Calculated properties

- zirconium(IV) silicate in I-4m2, No. 119, (100) face, 5.6 Å film: RPBE (remark: doubtful: it includes the strain energy of another functional's geometry) surface energy 0.42 J/m2